First-principles data

[PET-OMAD-S (machine-learned potential)] Pb3S2Br2 [C2/m]: volume per atom = 31.8 A^3/atom